Relaxed structures from a DFT study of one Ar atom in amorphous GeSe

They can include metastable forms, forms that only their symmetry keeps from distorting, and reference structures, such as a clean host or a free molecule. Many lattices were held, and may come from another functional. Learned potentials proposed many of the starting structures, and made any amorphous part.

A cell of the film with one added Ar (1 Ar, 52 Ge and 52 Se atoms), relaxed in r2SCAN+rVV10:
105
Lattice="13.6775 -0.109 0.2481 -0.1084 13.5992 -0.0274 0.2457 -0.0335 14.3749" pbc="T T T"
Ge 8.496 4.617 0.196
Se 0.529 7.847 0.215
Ge 9.509 11.221 0.169
Se 4.214 8.452 0.321
Ar 12.47 12.909 0.373
Se 2.722 4.756 0.475
Se 0.015 2.323 0.609
Se 6.139 3.536 0.619
Ge 12.831 9.732 0.738
Se 9.818 1.689 0.873
Ge 3.853 12.181 0.851
Se 11.418 5.299 0.982
Se 7.244 10.617 1.275
Se 2.134 10.769 1.749
Ge 3.685 2.072 2.047
Ge 6.799 8.254 2.215
Ge 0.33 5.919 2.535
Ge 5.963 5.112 2.588
Se 10.221 11.703 2.704
Se 4.795 13.477 2.667
Se 8.551 4.747 2.822
Ge 13.664 3.285 3.003
Ge 9.517 2.509 3.076
Ge 3.136 8.72 3.307
Ge 12.2 10.308 3.292
Se 9.051 8.227 3.513
Se 1.705 1.979 3.829
Se 5.082 3.285 4.043
Ge 1.66 11.647 4.04
Se 13.18 12.437 4.044
Se 8.049 1.033 4.131
Se 2.321 5.79 4.212
Se 4.989 10.353 4.169
Se 11.598 2.576 4.373
Se 12.235 6.458 4.424
Ge 8.757 10.59 4.444
Se 1.324 9.361 4.817
Ge 3.947 12.512 4.906
Ge 2.885 3.648 5.386
Ge 8.558 6.57 5.393
Ge 9.842 0.157 5.746
Se 6.094 7.239 5.718
Ge 11.187 4.659 5.866
Ge 0.567 6.625 5.904
Ge 6.909 3.212 6.021
Ge 6.459 9.759 6.136
Se 10.735 10.229 6.162
Se 5.753 1.14 6.716
Se 13.509 4.024 7
Ge 9.84 8.134 7.038
Se 8.116 12.368 7.154
Se 9.283 2.048 7.275
Se 1.997 0.923 7.406
Se 2.779 6.911 7.807
Se 4.758 10.243 7.934
Se 12.05 13.309 7.992
Se 6.013 4.639 8.13
Se 12.023 7.629 8.062
Ge 5.304 7.167 8.162
Se 1.283 10.741 8.166
Ge 4.101 1.398 8.433
Ge 10.112 11.47 8.418
Se 9.669 4.81 8.669
Ge 7.532 0.549 8.808
Se 8.386 8.571 8.932
Ge 10.905 1.662 9.131
Ge 1.785 12.845 9.121
Ge 4.236 3.651 9.383
Ge 13.606 4.404 9.388
Ge 2.344 5.277 9.483
Ge 5.988 11.681 9.502
Ge 11.519 5.876 9.649
Ge 12.48 10.064 9.566
Ge 2.45 9.269 10.002
Ge 4.032 13.124 10.092
Ge 8.174 6.053 10.194
Ge 13.267 13.448 10.151
Se 9.591 0.059 10.479
Ge 10.119 9.079 10.688
Ge 13.307 2.337 10.78
Se 13.697 8.503 11.127
Se 5.825 7.963 11.211
Se 7.549 3.309 11.443
Ge 5.172 3.113 11.619
Se 2.711 6.321 11.61
Se 10.32 6.664 11.62
Ge 6.283 10.309 11.649
Se 12.288 11.855 11.623
Se 1.711 2.645 11.784
Se 8.674 10.475 12.037
Se 2.614 10.951 11.963
Ge 4.687 0.721 12.235
Se 11.479 3.132 12.162
Ge 8.679 1.304 12.499
Ge 0.354 10.455 12.529
Se 6.629 13.385 12.942
Ge 1.368 4.793 12.988
Ge 12.984 6.289 13.412
Ge 5.862 7.009 13.392
Ge 4.894 4.708 13.47
Se 3.082 0.314 14.045
Ge 5.61 10.475 14.095
Se 10.956 9.019 14.226
Se 8.056 7.098 14.415
Ge 11.885 3.071 14.523

A cell of the film with one added Ar (1 Ar, 52 Ge and 52 Se atoms), relaxed in r2SCAN+rVV10:
105
Lattice="13.6775 -0.109 0.2481 -0.1084 13.5992 -0.0274 0.2457 -0.0335 14.3749" pbc="T T T"
Se 9.27 1.64 0.227
Ge 8.477 4.674 0.329
Se 0.406 7.77 0.355
Se 4.188 8.538 0.401
Se 2.611 4.707 0.483
Se 6.094 3.591 0.64
Ge 12.835 9.774 0.713
Se 13.107 1.488 0.794
Ge 3.805 12.219 0.762
Se 11.387 5 1.003
Se 7.291 10.751 1.213
Se 2.095 10.819 1.583
Ge 3.695 2.04 1.869
Ge 12.791 12.081 2.102
Ge 6.901 8.411 2.189
Ge 0.014 5.458 2.497
Se 4.864 13.495 2.504
Se 10.33 12.034 2.624
Ge 5.959 5.126 2.661
Ge 13.504 2.77 2.847
Ge 9.647 2.211 2.936
Se 8.471 4.643 2.934
Se 9.118 8.423 3.487
Se 1.737 1.661 3.551
Ge 4.049 8.37 3.849
Ar 12.52 8.756 3.758
Se 5.032 3.208 4.008
Ge 1.956 11.373 3.958
Se 2.157 5.505 4.116
Se 5.362 10.563 4.11
Se 7.974 1.045 4.29
Se 11.813 1.912 4.467
Se 11.95 5.709 4.522
Ge 8.965 10.812 4.453
Se 13.387 11.982 4.476
Ge 4.047 12.601 4.763
Se 2.025 9.128 4.927
Ge 2.788 3.383 5.235
Ge 8.637 6.668 5.237
Se 6.063 7.304 5.689
Ge 6.911 3.061 5.805
Ge 0.499 6.415 5.805
Ge 9.703 0.225 5.94
Ge 11.325 3.843 6.017
Ge 6.627 9.851 6.181
Se 10.797 10.391 6.289
Se 5.73 1.093 6.861
Ge 9.952 8.203 7.012
Se 13.708 3.912 7.094
Se 8.04 12.371 7.343
Se 1.926 0.879 7.426
Se 9.064 2.077 7.533
Se 2.617 6.931 7.772
Se 4.78 10.351 7.8
Se 5.885 4.694 8.031
Ge 5.174 7.17 8.109
Se 1.346 10.704 8.149
Se 12.177 7.857 8.152
Se 11.885 13.352 8.18
Se 9.814 5.085 8.412
Ge 3.991 1.433 8.484
Ge 10.057 11.449 8.53
Ge 7.386 0.611 8.895
Se 8.397 8.636 8.87
Ge 10.855 1.788 9.238
Ge 1.7 12.835 9.161
Ge 4.181 3.729 9.356
Ge 13.625 4.426 9.431
Ge 2.3 5.349 9.513
Ge 12.627 10.074 9.454
Ge 5.93 11.671 9.512
Ge 11.585 5.995 9.649
Ge 8.223 6.21 10.005
Ge 2.422 9.264 10.119
Ge 3.968 13.129 10.113
Ge 13.209 13.45 10.299
Se 9.653 0.2 10.748
Ge 10.134 9.203 10.674
Ge 13.373 2.364 10.795
Se 13.655 8.667 11.233
Se 5.854 7.894 11.258
Se 7.512 3.441 11.399
Ge 5.093 3.227 11.613
Se 2.644 6.398 11.645
Se 10.277 6.724 11.567
Ge 6.251 10.249 11.631
Se 1.714 2.699 11.857
Se 11.518 3.304 12.022
Se 8.631 10.522 12.023
Se 2.593 10.986 12.009
Ge 4.631 0.827 12.201
Se 12.378 12.288 12.18
Ge 8.433 1.448 12.379
Ge 0.305 10.644 12.604
Ge 1.289 4.861 12.991
Se 6.593 13.512 12.989
Ge 4.836 4.751 13.537
Ge 12.873 6.292 13.512
Ge 5.824 7.048 13.49
Se 3.032 0.398 13.999
Ge 5.609 10.511 14.075
Ge 11.632 2.817 14.333
Se 10.93 9.111 14.257
Se 8.046 7.18 14.422
Ge 9.812 11.344 14.491

A cell of the film with one added Ar (1 Ar, 52 Ge and 52 Se atoms), relaxed in r2SCAN+rVV10:
105
Lattice="13.6775 -0.109 0.2481 -0.1084 13.5992 -0.0274 0.2457 -0.0335 14.3749" pbc="T T T"
Se 9.276 1.587 0.217
Ge 9.561 11.271 0.225
Ge 8.531 4.651 0.346
Se 4.203 8.431 0.265
Se 2.66 4.758 0.449
Se 0.385 7.779 0.517
Ge 3.845 12.171 0.545
Se 6.117 3.562 0.617
Ge 12.814 9.782 0.876
Se 13.054 1.365 0.981
Se 11.437 4.835 1.113
Se 7.229 10.66 1.236
Se 2.238 10.777 1.643
Ge 3.719 2.057 1.707
Se 5.117 13.549 2.022
Ge 6.814 8.331 2.26
Ge 0.477 5.599 2.423
Ge 5.943 5.074 2.656
Se 10.257 11.823 2.724
Ge 13.499 2.926 2.845
Ge 9.639 2.27 2.93
Se 8.463 4.625 2.943
Ge 3.352 8.927 3.399
Ge 12.249 10.421 3.357
Se 9.078 8.337 3.534
Se 1.789 1.814 3.566
Ge 1.82 11.87 3.83
Se 5.05 3.1 3.938
Se 13.284 12.575 3.899
Se 2.406 5.697 4.149
Se 8.033 0.928 4.222
Se 12.401 6.358 4.215
Se 5.158 10.637 4.16
Ge 4.208 12.992 4.27
Ge 8.791 10.7 4.499
Se 11.654 2.455 4.569
Se 1.508 9.64 4.815
Ge 2.854 3.449 5.229
Ge 8.582 6.618 5.331
Ge 11.279 4.67 5.717
Se 6.114 7.331 5.716
Ge 6.919 2.922 5.753
Ge 0.711 6.681 5.787
Ge 9.815 0.178 5.858
Ge 6.487 9.835 6.211
Se 10.784 10.356 6.237
Ar 3.351 12.08 6.742
Se 5.692 0.995 6.822
Se 13.581 4.198 6.987
Ge 10.05 8.147 7.024
Se 8.091 12.37 7.304
Se 9.185 2.067 7.397
Se 1.754 1.138 7.757
Se 2.833 6.92 7.785
Se 6.055 4.484 7.941
Ge 5.402 7 8.163
Se 12.224 7.853 8.233
Se 4.946 9.851 8.206
Se 11.981 13.277 8.232
Se 1.148 10.751 8.399
Ge 4.002 1.419 8.519
Se 9.928 4.926 8.547
Ge 10.082 11.431 8.519
Ge 7.456 0.661 8.791
Se 8.496 8.569 8.874
Ge 10.935 1.779 9.158
Ge 4.311 3.697 9.333
Ge 13.701 4.463 9.377
Ge 1.639 12.896 9.359
Ge 2.414 5.32 9.48
Ge 5.993 11.619 9.541
Ge 11.654 5.986 9.728
Ge 12.466 10.049 9.743
Ge 8.261 6.115 9.978
Ge 3.995 13.077 10.101
Ge 2.346 9.243 10.163
Ge 13.257 -0.125 10.468
Se 9.73 0.209 10.699
Ge 13.367 2.406 10.774
Ge 10.123 9.062 10.763
Se 5.968 7.879 11.205
Se 7.586 3.434 11.438
Se 13.622 8.579 11.412
Ge 5.174 3.194 11.593
Se 2.728 6.397 11.617
Se 10.245 6.644 11.633
Ge 6.338 10.228 11.631
Se 1.695 2.765 11.879
Se 8.7 10.516 12.034
Ge 4.681 0.796 12.147
Se 11.553 3.327 12.063
Se 2.581 10.943 12.066
Se 12.288 12.152 12.202
Ge 8.504 1.41 12.354
Ge 0.308 10.596 12.728
Se 6.647 13.45 12.879
Ge 1.313 4.943 12.972
Ge 5.915 6.99 13.412
Ge 4.888 4.725 13.484
Ge 12.822 6.267 13.654
Se 2.994 0.358 13.881
Ge 5.633 10.402 14.018
Se 10.96 9.038 14.34
Ge 11.675 2.699 14.358
Se 8.065 7.147 14.495

A cell of the film with one added Ar (1 Ar, 52 Ge and 52 Se atoms), relaxed in r2SCAN+rVV10:
105
Lattice="13.6775 -0.109 0.2481 -0.1084 13.5992 -0.0274 0.2457 -0.0335 14.3749" pbc="T T T"
Ge 8.473 4.713 0.242
Ge 9.392 11.306 0.209
Se 9.296 1.657 0.256
Se 4.14 8.44 0.348
Se 2.655 4.782 0.501
Se 0.276 7.867 0.487
Se 6.123 3.584 0.633
Ge 12.711 9.883 0.769
Ge 3.674 12.147 0.771
Se 13.078 1.427 1.046
Se 11.467 4.943 1.053
Se 7.131 10.653 1.327
Se 1.899 10.781 1.614
Ge 3.597 2.034 1.998
Ge 6.85 8.259 2.251
Ge 0.337 5.638 2.454
Ge 5.927 5.125 2.628
Se 4.511 13.402 2.628
Se 8.479 4.797 2.824
Se 9.968 11.788 2.848
Ge 9.803 2.568 2.888
Ge 13.564 2.967 2.906
Ge 2.692 8.608 3.162
Ge 12.029 10.432 3.262
Se 9.224 8.162 3.435
Se 1.71 1.836 3.78
Ge 1.451 11.608 3.929
Se 5.083 3.201 4.022
Se 13.05 12.552 3.978
Se 2.343 5.678 4.171
Se 4.571 10.079 4.154
Se 8.213 1.445 4.265
Ar 6.811 12.369 4.317
Se 12.31 6.287 4.371
Se 11.763 2.47 4.572
Se 0.911 9.364 4.679
Ge 8.933 10.344 4.651
Ge 3.683 12.338 4.864
Ge 8.733 6.531 5.33
Ge 2.9 3.533 5.352
Ge 9.893 0.293 5.81
Se 6.269 7.208 5.752
Ge 6.953 3.187 5.891
Ge 11.308 4.552 5.884
Ge 0.661 6.576 5.872
Ge 6.282 9.748 6.045
Se 10.989 10.247 6.319
Se 5.79 1.104 6.767
Se 13.625 4.056 7.081
Ge 10.057 8.102 7.097
Se 8.222 12.341 7.235
Se 9.237 2.096 7.447
Se 1.984 0.913 7.465
Se 2.843 6.932 7.829
Se 4.706 10.188 8.005
Se 6.024 4.628 8.195
Ge 5.4 7.124 8.195
Se 12.24 7.754 8.236
Se 1.333 10.708 8.177
Se 12.001 13.356 8.175
Ge 4.097 1.402 8.462
Ge 10.186 11.451 8.503
Se 9.817 4.98 8.663
Ge 7.522 0.584 8.751
Se 8.501 8.63 8.926
Ge 10.93 1.784 9.242
Ge 1.774 12.832 9.181
Ge 4.237 3.673 9.405
Ge 13.691 4.446 9.448
Ge 2.386 5.336 9.524
Ge 12.636 10.025 9.543
Ge 6.004 11.629 9.491
Ge 11.636 5.953 9.789
Ge 2.476 9.279 10.087
Ge 4.062 13.098 10.101
Ge 8.272 6.245 10.152
Ge 13.282 13.461 10.309
Se 9.693 0.186 10.726
Ge 13.43 2.375 10.806
Ge 10.178 9.217 10.776
Se 5.825 7.982 11.227
Se 13.71 8.622 11.293
Se 7.528 3.361 11.417
Ge 5.113 3.147 11.655
Se 2.725 6.402 11.65
Se 10.343 6.759 11.688
Ge 6.237 10.319 11.684
Se 1.715 2.731 11.955
Se 2.609 10.999 12.015
Se 11.585 3.263 12.072
Se 8.629 10.566 12.081
Se 12.357 12.22 12.089
Ge 4.667 0.753 12.232
Ge 8.479 1.389 12.405
Ge 0.317 10.64 12.629
Ge 1.334 4.933 13.014
Se 6.624 13.468 13.063
Ge 5.82 7.031 13.415
Ge 4.862 4.725 13.519
Ge 12.865 6.283 13.578
Se 3.002 0.361 13.977
Ge 5.526 10.452 14.128
Se 10.859 9.125 14.248
Ge 11.697 2.752 14.397
Se 8.012 7.202 14.403

A cell of the film (52 Ge and 52 Se atoms), relaxed in r2SCAN+rVV10:
104
Lattice="13.6775 -0.109 0.2481 -0.1084 13.5992 -0.0274 0.2457 -0.0335 14.3749" pbc="T T T"
Ge 8.492 4.613 0.236
Ge 9.538 11.297 0.177
Se 4.211 8.461 0.311
Se 2.668 4.705 0.445
Se 0.421 7.846 0.368
Se 6.128 3.549 0.625
Se 9.48 1.693 0.663
Ge 12.82 9.831 0.753
Ge 3.853 12.169 0.83
Se 13.3 1.536 0.924
Se 11.496 5.018 1.026
Se 7.25 10.659 1.269
Se 2.145 10.754 1.746
Ge 3.7 2.025 2.002
Ge 6.834 8.306 2.22
Ge 0.313 5.683 2.397
Ge 5.969 5.115 2.616
Se 4.83 13.452 2.628
Se 10.259 11.83 2.675
Ge 13.609 2.986 2.854
Se 8.532 4.711 2.861
Ge 9.524 2.416 3.013
Ge 3.127 8.701 3.299
Ge 12.192 10.369 3.27
Se 9.092 8.329 3.51
Se 1.735 1.834 3.756
Se 5.071 3.253 4.039
Ge 1.681 11.64 4.034
Se 13.218 12.467 4.038
Se 2.305 5.694 4.13
Se 8.027 1.034 4.202
Se 4.993 10.329 4.153
Se 12.267 6.327 4.306
Se 11.612 2.437 4.388
Ge 8.783 10.702 4.43
Se 1.316 9.353 4.805
Ge 3.978 12.504 4.875
Ge 2.849 3.565 5.325
Ge 8.654 6.624 5.354
Se 6.175 7.244 5.723
Ge 9.823 0.213 5.823
Ge 11.195 4.566 5.774
Ge 0.594 6.585 5.8
Ge 6.893 3.169 5.963
Ge 6.493 9.772 6.109
Se 10.758 10.342 6.17
Se 5.751 1.108 6.758
Se 13.51 4.033 6.989
Ge 9.939 8.213 7.028
Se 8.109 12.394 7.224
Se 1.958 0.889 7.431
Se 9.232 2.091 7.372
Se 2.79 6.92 7.773
Se 4.791 10.236 7.905
Se 5.986 4.621 8.088
Ge 5.324 7.145 8.149
Se 12.15 7.811 8.132
Se 12.011 13.317 8.076
Se 1.345 10.691 8.157
Ge 4.064 1.377 8.45
Ge 10.099 11.502 8.472
Se 9.803 4.968 8.562
Ge 7.508 0.604 8.833
Se 8.447 8.64 8.911
Ge 1.744 12.814 9.149
Ge 10.903 1.693 9.177
Ge 4.227 3.648 9.366
Ge 13.634 4.424 9.368
Ge 2.358 5.3 9.455
Ge 12.578 10.04 9.5
Ge 5.979 11.677 9.498
Ge 11.601 5.973 9.68
Ge 8.242 6.167 10.093
Ge 2.439 9.267 10.096
Ge 4.004 13.093 10.111
Ge 13.248 13.438 10.248
Se 9.608 0.088 10.551
Ge 10.164 9.166 10.708
Ge 13.344 2.35 10.756
Se 5.868 7.941 11.213
Se 13.678 8.634 11.241
Se 7.556 3.338 11.417
Ge 5.169 3.127 11.606
Se 2.704 6.358 11.59
Se 10.323 6.715 11.613
Ge 6.293 10.293 11.637
Se 1.693 2.688 11.831
Se 8.675 10.513 12.042
Se 2.603 10.994 12.001
Se 12.328 12.214 12.05
Se 11.488 3.134 12.106
Ge 4.687 0.736 12.229
Ge 8.631 1.351 12.472
Ge 0.309 10.648 12.594
Ge 1.345 4.857 12.953
Se 6.641 13.415 12.95
Ge 5.872 7.007 13.408
Ge 4.884 4.703 13.476
Ge 12.924 6.279 13.507
Se 3.081 0.325 14.051
Ge 5.621 10.473 14.085
Se 10.954 9.083 14.25
Se 8.057 7.127 14.429
Ge 11.793 2.81 14.45

A cell of the film (52 Ge and 52 Se atoms), relaxed in r2SCAN+rVV10:
104
Lattice="13.6775 -0.109 0.2481 -0.1084 13.5992 -0.0274 0.2457 -0.0335 14.3749" pbc="T T T"
Se 9.292 1.601 0.208
Ge 9.512 11.312 0.173
Ge 8.493 4.631 0.286
Se 4.189 8.461 0.297
Se 2.66 4.744 0.464
Se 0.353 7.816 0.48
Se 6.112 3.554 0.634
Ge 12.802 9.835 0.778
Ge 3.828 12.171 0.802
Se 13.073 1.358 1.003
Se 11.46 4.875 1.047
Se 7.222 10.669 1.267
Se 2.12 10.764 1.726
Ge 3.693 2.024 1.98
Ge 6.821 8.314 2.227
Ge 0.346 5.567 2.405
Ge 5.973 5.107 2.639
Se 4.832 13.451 2.583
Se 10.213 11.872 2.681
Ge 9.644 2.29 2.899
Ge 13.519 2.887 2.885
Se 8.496 4.645 2.887
Ge 3.091 8.714 3.295
Ge 12.156 10.415 3.271
Se 9.082 8.354 3.51
Se 1.739 1.791 3.728
Se 5.058 3.203 4.027
Ge 1.666 11.663 4.011
Se 13.203 12.5 4.03
Se 2.325 5.66 4.128
Se 4.964 10.34 4.147
Se 8.025 1.023 4.241
Se 12.302 6.281 4.27
Ge 8.752 10.718 4.447
Se 11.66 2.405 4.545
Se 1.283 9.384 4.795
Ge 3.966 12.534 4.832
Ge 2.842 3.512 5.319
Ge 8.633 6.602 5.305
Se 6.166 7.254 5.707
Ge 9.826 0.204 5.846
Ge 6.995 3.008 5.772
Ge 11.241 4.56 5.775
Ge 0.624 6.584 5.791
Ge 6.458 9.787 6.108
Se 10.745 10.345 6.191
Se 5.771 1.055 6.81
Se 13.559 4.069 7.015
Ge 9.962 8.172 7.017
Se 8.123 12.374 7.283
Se 9.226 2.084 7.403
Se 1.961 0.915 7.455
Se 2.798 6.936 7.775
Se 4.76 10.287 7.889
Se 6.004 4.628 8.072
Ge 5.351 7.106 8.139
Se 12.178 7.823 8.144
Se 11.98 13.321 8.149
Se 1.343 10.715 8.168
Ge 4.062 1.407 8.479
Ge 10.112 11.454 8.478
Se 9.837 4.967 8.585
Ge 7.492 0.637 8.799
Se 8.448 8.614 8.891
Ge 10.949 1.775 9.177
Ge 1.744 12.835 9.167
Ge 4.25 3.697 9.354
Ge 13.678 4.456 9.383
Ge 2.378 5.342 9.475
Ge 12.597 10.041 9.531
Ge 5.972 11.68 9.492
Ge 11.631 5.988 9.697
Ge 8.272 6.192 10.089
Ge 2.449 9.273 10.094
Ge 4.006 13.105 10.124
Ge 13.257 13.453 10.298
Se 9.719 0.19 10.687
Ge 10.156 9.192 10.695
Ge 13.418 2.38 10.762
Se 5.879 7.935 11.212
Se 13.695 8.63 11.268
Se 7.545 3.392 11.413
Ge 5.125 3.171 11.617
Se 2.72 6.395 11.614
Se 10.338 6.75 11.616
Ge 6.279 10.283 11.626
Se 1.717 2.72 11.898
Se 8.66 10.529 12.034
Se 2.622 10.992 12.007
Se 11.591 3.27 12.054
Se 12.363 12.219 12.104
Ge 4.66 0.775 12.228
Ge 8.491 1.393 12.352
Ge 0.336 10.638 12.625
Ge 1.34 4.915 12.976
Se 6.639 13.457 12.968
Ge 5.879 7.014 13.414
Ge 4.881 4.722 13.506
Ge 12.871 6.265 13.586
Se 3.051 0.333 14.032
Ge 5.6 10.463 14.077
Se 10.942 9.104 14.253
Ge 11.704 2.7 14.363
Se 8.052 7.149 14.446

A cell of the film with one added Ar (1 Ar, 52 Ge and 52 Se atoms), relaxed in r2SCAN+rVV10:
105
Lattice="14.2856 0.0375 0.1469 0.0337 13.5841 0.0156 0.1496 0.0178 14.1704" pbc="T T T"
Ge 10.32 5.525 0.144
Ge 0.061 5.61 0.246
Se 7.47 12.66 0.196
Se 3.392 2.417 0.478
Se 12.81 2.716 0.589
Ge 2.654 10.177 0.685
Se 3.961 12.478 0.706
Ge 7.125 7.053 0.808
Se 2.947 6.276 1.132
Ge 14.311 12.598 1.155
Ge 6.536 4.705 1.344
Se 9.452 7.373 1.287
Se 5.995 9.008 1.594
Se 12.348 11.041 1.595
Ge 4.124 4.327 1.703
Ar 9.136 10.416 1.688
Ge 5.93 0.279 1.84
Ge 11.132 3.9 1.805
Se 9.319 2.34 2.04
Ge 0.43 1.781 2.239
Ge 11.183 13.131 2.71
Se 1.302 11.293 2.854
Ge 7.792 3.809 3.287
Se 14.124 7.657 3.278
Se 0.454 3.983 3.422
Ge 13.62 9.998 3.395
Se 2.778 0.996 3.592
Se 6.846 12.393 3.598
Ge 3.868 3.169 3.834
Ge 12.413 4.38 3.949
Ge 5.638 8.512 3.863
Se 13.174 0.507 4.122
Se 5.396 6.191 4.338
Se 3.9 9.898 4.538
Se 10.161 11.67 4.508
Ge 6.107 2.567 4.714
Se 9.107 5.183 4.68
Se 10.694 8.186 4.724
Ge 12.568 6.725 4.906
Ge 11.925 10.224 5.208
Ge 12.151 2.349 5.343
Ge 6.345 0.2 5.42
Se 9.879 1.655 5.417
Se 7.354 8.996 5.452
Ge 2.931 7.132 5.684
Ge 2.615 1.16 5.997
Ge 3.274 3.615 6.167
Ge 6.604 6.68 6.539
Se 0.927 8.714 6.562
Se 4.3 13.115 6.583
Ge 8.878 3.655 6.709
Ge 5.279 10.016 6.699
Ge 10.209 13.088 6.779
Se 5.595 3.518 6.895
Se 0.767 13.582 6.986
Se 1.939 5.228 7.106
Ge 13.228 7.489 7.23
Se 7.748 13.171 7.266
Se 4.496 7.765 7.61
Ge 12.01 9.613 7.616
Ge 12.342 2.705 7.816
Se 10.932 4.605 7.795
Se 9.806 10.353 8.159
Ge 1.588 10.174 8.503
Se 11.437 0.87 9.041
Ge 0.995 1.138 9.049
Se 14.233 3.303 9.139
Se 3.319 1.813 9.235
Se 13.11 6.514 9.388
Se 13.38 10.541 9.417
Ge 5.129 13.453 9.359
Ge 9.247 1.949 9.639
Se 6.748 10.347 9.607
Se 9.223 7.116 9.654
Se 6.139 5.005 10.121
Se 1.906 8.175 10.209
Ge 8.853 9.394 10.162
Se 3.552 11.684 10.336
Ge 13.769 8.407 10.716
Se 0.221 13.294 10.742
Se 8.607 13.407 10.885
Ge 10.832 12.148 11.13
Ge 7.905 6.045 11.319
Se 10.538 3.235 11.48
Ge 5.18 10.138 11.508
Ge 3.666 2.388 11.662
Se 5.552 0.834 11.801
Ge 2.283 13.119 12.135
Ge 5.211 4.276 12.209
Se 9.794 10.099 12.181
Se 1.38 4.853 12.261
Ge 12.51 1.703 12.418
Ge 2.859 8.546 12.508
Se 6.721 7.632 12.706
Ge 8.903 4.401 12.83
Ge 3.496 6.058 12.864
Se 12.356 6.117 12.941
Ge 5.657 12.236 13.01
Ge 8.96 0.923 13.14
Ge 1.599 2.448 13.052
Ge 12.747 8.627 13.104
Se 1.066 11.2 13.22
Se 11.35 13.282 13.398
Ge 6.981 3.11 13.665
Se 0.747 8.071 13.934

A cell of the film with one added Ar (1 Ar, 52 Ge and 52 Se atoms), relaxed in r2SCAN+rVV10:
105
Lattice="14.2856 0.0375 0.1469 0.0337 13.5841 0.0156 0.1496 0.0178 14.1704" pbc="T T T"
Ge 10.344 5.653 0.228
Se 7.596 12.486 0.283
Se 3.556 2.421 0.455
Ge 14.273 5.652 0.489
Se 12.724 2.785 0.596
Ge 2.613 10.164 0.703
Se 4.009 12.437 0.694
Ge 7.173 7.139 0.83
Ge 14.084 12.522 1.101
Se 2.972 6.294 1.161
Se 9.484 7.627 1.192
Ge 6.588 4.77 1.383
Se 6.164 9.151 1.62
Se 12.133 10.909 1.583
Ge 4.18 4.362 1.716
Ge 6.006 0.246 1.797
Ge 11.108 4.001 1.902
Ge 0.264 1.668 2.124
Se 9.314 2.413 2.077
Ge 11.008 13.018 2.677
Se 1.126 11.303 2.827
Se 0.444 3.822 3.346
Ge 7.769 3.847 3.346
Se 14.101 7.637 3.316
Ge 13.496 9.957 3.384
Se 2.761 0.924 3.507
Se 6.879 12.452 3.645
Ge 3.854 3.082 3.761
Ge 5.656 8.604 3.852
Ge 12.454 4.34 4.008
Se 13.052 0.426 4.056
Se 5.3 6.28 4.274
Se 9.988 11.532 4.448
Se 3.903 10.008 4.468
Se 9.07 5.205 4.749
Ge 6.067 2.609 4.769
Se 10.659 8.08 4.773
Ge 12.587 6.685 4.97
Ge 11.811 10.17 5.194
Ge 12.118 2.277 5.33
Se 9.829 1.644 5.412
Ge 6.333 0.246 5.474
Ge 2.834 7.294 5.469
Se 7.291 9.029 5.529
Ge 2.558 1.126 5.916
Ge 3.112 3.623 6.007
Se 1.606 5.279 6.527
Ge 6.458 6.667 6.524
Se 0.875 8.831 6.565
Se 4.289 13.157 6.604
Ge 8.863 3.634 6.748
Ge 5.167 10.019 6.705
Ge 10.164 13.046 6.726
Se 5.399 3.655 6.871
Se 0.756 13.495 6.949
Ge 13.225 7.53 7.262
Se 7.736 13.172 7.31
Se 4.328 7.746 7.515
Ge 11.943 9.616 7.612
Ge 12.338 2.624 7.795
Se 10.957 4.545 7.803
Se 9.743 10.328 8.179
Ge 1.504 10.311 8.516
Se 11.406 0.807 9.024
Ge 1.012 1.055 9.017
Se 14.28 3.236 9.029
Se 3.323 1.706 9.283
Se 13.182 6.525 9.402
Se 13.292 10.57 9.418
Ge 5.136 13.399 9.421
Ar 3.017 5.168 9.558
Se 6.715 10.211 9.618
Ge 9.249 1.937 9.678
Se 9.321 7.079 9.748
Se 6.311 4.885 10.181
Ge 8.85 9.349 10.201
Se 1.877 8.337 10.257
Se 3.581 11.636 10.389
Ge 13.745 8.455 10.727
Se 0.22 13.26 10.737
Se 8.605 13.384 10.911
Ge 10.823 12.118 11.135
Ge 7.988 6.014 11.407
Se 10.569 3.24 11.522
Ge 5.19 10.069 11.553
Ge 3.695 2.339 11.759
Se 5.595 0.778 11.863
Ge 2.28 13.093 12.145
Se 9.771 10.099 12.217
Ge 5.274 4.231 12.262
Ge 12.505 1.72 12.429
Se 1.34 4.782 12.433
Ge 2.842 8.537 12.567
Se 6.711 7.6 12.716
Ge 8.974 4.402 12.948
Ge 3.484 6.023 12.895
Se 12.363 6.14 12.981
Ge 12.745 8.656 13.119
Ge 5.749 12.147 13.053
Ge 8.971 0.824 13.195
Ge 1.637 2.386 13.2
Se 1.041 11.177 13.229
Se 11.373 13.266 13.393
Ge 7.045 3.109 13.761
Se 0.725 8.06 13.964
